DFT results

- RhSbS [P213]: DFT (r2SCAN) highest phonon frequency 347 cm-1, mean phonon frequency 213 cm-1, Debye temperature of the mean phonon frequency 409 K, widest phonon gap 31 cm-1, zero point energy 39.6 meV/atom, isochoric specific heat at 298 K 0.265 J/(g K)
- BaAl4Se7 [Pc]: r²SCAN+rVV10 highest phonon frequency 440 cm-1, highest longitudinal phonon frequency at gamma 440 cm-1, mean phonon frequency 193 cm-1, Debye temperature of the mean phonon frequency 370 K, widest phonon gap 69 cm-1, zero point energy 35.9 meV/atom
- YMnGe [Pnma]: DFT (r2SCAN) highest phonon frequency 227 cm-1, mean phonon frequency 154 cm-1, Debye temperature of the mean phonon frequency 295 K, widest phonon gap 0 cm-1, zero point energy 28.6 meV/atom, isochoric specific heat at 298 K 0.329 J/(g K)
- Pb2YSbO6 [C2/c]: DFT (r2SCAN) highest phonon frequency 732 cm-1, mean phonon frequency 286 cm-1, Debye temperature of the mean phonon frequency 549 K, widest phonon gap 63 cm-1, zero point energy 53.2 meV/atom, isochoric specific heat at 298 K 0.285 J/(g K)
- TaMnP [Pnma]: DFT (r2SCAN) highest phonon frequency 425 cm-1, mean phonon frequency 240 cm-1, Debye temperature of the mean phonon frequency 460 K, widest phonon gap 75 cm-1, zero point energy 44.6 meV/atom, isochoric specific heat at 298 K 0.247 J/(g K)
- ZrSe3 [P21/m]: r²SCAN+rVV10 highest phonon frequency 315 cm-1, highest longitudinal phonon frequency at gamma 306 cm-1, mean phonon frequency 156 cm-1, Debye temperature of the mean phonon frequency 298 K, widest phonon gap 39 cm-1, zero point energy 28.9 meV/atom
- CdZnSi2P4 [I-4]: DFT (r2SCAN) highest phonon frequency 508 cm-1, highest longitudinal phonon frequency at gamma 508 cm-1, mean phonon frequency 275 cm-1, Debye temperature of the mean phonon frequency 528 K, widest phonon gap 51 cm-1, zero point energy 51.2 meV/atom
- SrCa2V2O8 [R-3]: DFT (r2SCAN) highest phonon frequency 975 cm-1, highest longitudinal phonon frequency at gamma 975 cm-1, mean phonon frequency 364 cm-1, Debye temperature of the mean phonon frequency 699 K, widest phonon gap 327 cm-1, zero point energy 67.8 meV/atom